SiGeP2O in P21 | GGA-PBEsol | mean electron mass: 0.36 m_e
Al1 Lu1 Nb2 O8 in Cm, #8 | GGA-PBE | calculated smallest direct gap: 3.388 eV
O2 Pb1 Sn1 in P4mm, #99, +1.5% [110] uniaxial strain | rev-vdW-DF2 | mean transverse strain: -0.432 %
MoWN2 in P-6m2, +2% biaxial strain in the (0001) plane | GGA-PBEsol | lattice constant a: 2.906 Å | lattice constant c: 11.27 Å | density: 12.41 g/cm³ | mean distance to the nearest neighbour: 2.169 Å | shortest distance from W to its first shell of neighbours: 2.154 Å | longest distance from W to its first shell of neighbours: 2.197 Å
Al4 As1 Ga4 N7 in Cm, #8 | PET-OMat-S (machine-learned potential) | energy of formation: -0.75 eV/atom
Ga3Al3NSb5 in P3m1 | LDA | density: 4.968 g/cm³ | mean distance to the nearest neighbour: 2.451 Å | lattice constant a: 4.162 Å | lattice constant c: 20.34 Å | mean distance from the N site to its 4 nearest neighbours: 2.287 Å
Mn1 S3 Sb1 in C2/m, #12 | rev-vdW-DF2 | energy of formation: -0.44 eV/atom
Al3 In1 O6 in R-3, #148 | MACE-MPA-0+D3(BJ) (machine-learned potential) | energy of formation: -2.82 eV/atom
InNbC2 in P63mc | GGA-PBE | volume: 15.6 Å³/atom
Mg1 O8 W2 Zn1 in P2, #3, -0.5% [001] uniaxial strain | GGA-PBEsol | lattice constant a: 4.691 Å | lattice constant b: 5.707 Å | lattice constant c: 4.905 Å | density: 7.402 g/cm³ | mean distance to the nearest neighbour: 1.880 Å | shortest distance from Mg to its first shell of neighbours: 2.058 Å
Rh1 Ru5 in Pmm2, #25, +1% (001) biaxial strain | GGA-PBE | volume: 14.0 Å³/atom
I6 Li2 Pd1 in I4/mmm, #139, 1 GPa | GGA-PBE | lattice constant a: 8.477 Å | lattice constant c: 8.674 Å | density: 4.698 g/cm³ | mean distance to the nearest neighbour: 2.937 Å | shortest distance from I to its first shell of neighbours: 2.664 Å | change in volume: -5.169 %
RuCo3Si4 in R3 | GGA-PBEsol | net moment: 0.10 μB/atom
Lu1 O3 Y1 in P-3m1, #164 | GGA-PBEsol | mean electron mass: 0.82 m_e
PdIrSi in P-62m | LDA | energy of formation: -0.57 eV/atom
Ti₂AlN MAX phase, -1% (10-10) biaxial strain | GGA-PBE | density of states within about 0.2 eV of the Fermi level: 0.459 states/eV per atom